{"compound": "Sc4IrAl3", "space_group": "Pmmm, no. 47", "method": "HISS", "density of states within about 0.4 eV of the Fermi level [states/eV per atom]": 0.242}
{"compound": "Pt4SSe5Te2", "space_group": "P1", "system": "neutral Se-on-Pt antisite (site 4 of 4), 24-atom cell", "method": "rev-vdW-DF2", "density of states within about 0.4 eV of the Fermi level [states/eV per atom]": 0.286}
{"compound": "ScNi5Ga7", "space_group": "C2, no. 5", "system": "neutral Ga-site vacancy (V_Ga) (next to 7 Ga, 6 Ni and 1 Sc), periodic cell with 26 atoms", "method": "LDA", "remark": "doubtful: the average over energy may be far from the value at the Fermi level itself, and can even change the other way", "density of states within about 0.4 eV of the Fermi level [states/eV per atom]": 0.467}
{"compound": "CaRhAl11", "space_group": "P-1", "system": "neutral Al vacancy (next to 12 Al, 1 Ca and 1 Rh), 26-atom cell", "method": "HSE06", "density of states within about 0.4 eV of the Fermi level [states/eV per atom]": 0.317}
{"compound": "D022 NbPd3", "space_group": "I4/mmm, no. 139", "system": "Re replacing Pd (Re_Pd) (site 1 of 2), 1-in-27 replacement", "method": "HSE06", "density of states within about 0.4 eV of the Fermi level [states/eV per atom]": 0.381}
{"compound": "Co2AuSi4", "space_group": "R-3m, no. 166", "method": "r2SCAN", "density of states within about 0.4 eV of the Fermi level [states/eV per atom]": 0.377}
{"compound": "Ti5Se4", "space_group": "I4/m, no. 87", "system": "P replacing Se (P_Se), 1-in-12 replacement", "method": "r2SCAN", "density of states within about 0.4 eV of the Fermi level [states/eV per atom]": 0.778}
{"compound": "Mo2Ru3Si3Ge2", "space_group": "P2/m, no. 10", "method": "vdW-DF3-opt1", "density of states within about 0.4 eV of the Fermi level [states/eV per atom]": 0.632}
{"compound": "Ba2MgAl3Ge4", "space_group": "C222", "method": "r²SCAN+rVV10+SOC", "density of states within about 0.4 eV of the Fermi level [states/eV per atom]": 0.262}
{"compound": "Hf6NbC7", "space_group": "R-3m, no. 166", "system": "neutral C-site vacancy (V_C) (site 1 of 4), periodic cell with 42 atoms", "method": "PBEsol", "density of states within about 0.4 eV of the Fermi level [states/eV per atom]": 0.194}
{"compound": "LaNi2Al3", "space_group": "P6/mmm, no. 191", "system": "neutral La-site vacancy (V_La), periodic cell with 36 atoms", "method": "rev-vdW-DF2", "density of states within about 0.4 eV of the Fermi level [states/eV per atom]": 0.673}
{"compound": "LaScGa2", "space_group": "Fm-3m", "system": "neutral Ga vacancy, 32-atom cell", "method": "r2SCAN", "density of states within about 0.4 eV of the Fermi level [states/eV per atom]": 0.591}
{"compound": "SrMgPt2Zn", "space_group": "I-4m2, no. 119", "system": "Y replacing Sr (Y_Sr), 1-in-5 replacement", "method": "MS-B86bl", "density of states within about 0.4 eV of the Fermi level [states/eV per atom]": 0.375}
{"compound": "HfTaV2Ge2", "space_group": "P4mm, no. 99", "system": "Sc replacing Hf (Sc_Hf), 1-in-4 replacement", "method": "HISS", "density of states within about 0.4 eV of the Fermi level [states/eV per atom]": 0.286}
{"compound": "W3VS5Se3", "space_group": "P3m1, no. 156", "system": "neutral Se-site vacancy (v_Se) (site 1 of 3), periodic cell with 36 atoms", "method": "r²SCAN+D3(BJ)", "density of states within about 0.4 eV of the Fermi level [states/eV per atom]": 0.120, "spin polarisation near the Fermi level [%]": -22.68, "net spin moment of the cell [μB]": 1.006, "largest spin moment on one atom [μB]": 0.304}
{"compound": "Ta4Mn5Al", "space_group": "P4/mmm, no. 123", "system": "neutral Al-site vacancy (V_Al), periodic cell with 40 atoms", "method": "r2SCAN", "density of states within about 0.4 eV of the Fermi level [states/eV per atom]": 0.480, "spin polarisation near the Fermi level [%]": -7.28, "largest spin moment on one atom [μB]": 2.873}
{"compound": "Nb3S4", "space_group": "P63/m", "system": "Mo substituting for Nb, 1 in 12", "method": "r²SCAN+SOC", "density of states within about 0.4 eV of the Fermi level [states/eV per atom]": 0.362}
{"compound": "Ca3CuN2S", "space_group": "P4/mmm", "method": "HSE06", "density of states within about 0.4 eV of the Fermi level [states/eV per atom]": 0.188, "spin polarisation near the Fermi level [%]": -99.52, "largest spin moment on one atom [μB]": 0.356}
{"compound": "CaY3", "space_group": "P6_3/mmc, no. 194", "system": "Hf replacing Ca (Hf_Ca), 1-in-6 replacement", "method": "HSE06", "density of states within about 0.4 eV of the Fermi level [states/eV per atom]": 1.401}
{"compound": "V6RuPd", "space_group": "Pm-3", "system": "neutral Pd vacancy, 32-atom cell", "method": "LDA", "density of states within about 0.4 eV of the Fermi level [states/eV per atom]": 1.099}
{"compound": "Ca2CuGa3Al4", "space_group": "P-4m2", "system": "neutral Ca vacancy, 30-atom cell", "method": "PBEsol", "density of states within about 0.4 eV of the Fermi level [states/eV per atom]": 0.308}
{"compound": "Fe3SnC", "space_group": "Pm-3m", "method": "AM05", "density of states within about 0.4 eV of the Fermi level [states/eV per atom]": 1.178}
{"compound": "Hf2Ti6C5", "space_group": "Cm, no. 8", "system": "neutral Ti-site vacancy (V_Ti) (site 3 of 4), periodic cell with 26 atoms", "method": "HSE06", "density of states within about 0.4 eV of the Fermi level [states/eV per atom]": 0.392}
{"compound": "Sr2PdSn3", "space_group": "Fmmm, no. 69", "system": "Pt replacing Pd (Pt_Pd), 1-in-4 replacement", "method": "HSE12", "density of states within about 0.4 eV of the Fermi level [states/eV per atom]": 0.349}
{"compound": "Sr2MgRhO6", "space_group": "R-3, no. 148", "system": "Na replacing Sr (Na_Sr), 1-in-6 replacement", "method": "r2SCAN", "remark": "not the ground state", "density of states within about 0.4 eV of the Fermi level [states/eV per atom]": 0.339, "spin polarisation near the Fermi level [%]": -40.21, "net spin moment of the cell [μB]": 9.996, "largest spin moment on one atom [μB]": 1.338}
{"compound": "BaMgGa", "space_group": "P4/nmm, no. 129", "system": "Ca replacing Mg (Ca_Mg), 1-in-8 replacement", "method": "vdW-DF", "density of states within about 0.4 eV of the Fermi level [states/eV per atom]": 0.775}
{"compound": "CaMgIn", "space_group": "I4/mmm, no. 139", "system": "Cd replacing Mg (Cd_Mg), 1-in-10 replacement", "method": "OFR2", "density of states within about 0.4 eV of the Fermi level [states/eV per atom]": 0.597}
{"compound": "cobalt distannide", "space_group": "I4/mcm, no. 140", "system": "Bi replacing Co (Bi_Co), 1-in-8 replacement", "method": "LDA", "density of states within about 0.4 eV of the Fermi level [states/eV per atom]": 0.673}
{"compound": "NbWS3Te", "space_group": "Pmm2, no. 25", "system": "Sb replacing W (Sb_W) (10-fold site), 1-in-4 replacement", "method": "r²SCAN+SOC", "density of states within about 0.4 eV of the Fermi level [states/eV per atom]": 0.364}
{"compound": "HfTa2Nb3C6", "space_group": "P3m1, no. 156", "method": "r²SCAN+rVV10+SOC", "density of states within about 0.4 eV of the Fermi level [states/eV per atom]": 0.312}
{"compound": "ordered Hf0.5Zr0.5Au", "space_group": "P4mm, no. 99", "method": "TM", "density of states within about 0.4 eV of the Fermi level [states/eV per atom]": 0.520}
{"compound": "Ti3TaC2", "space_group": "R-3m", "system": "neutral C vacancy (next to 2 Ta and 4 Ti), 24-atom cell", "method": "HSE06", "density of states within about 0.4 eV of the Fermi level [states/eV per atom]": 0.514}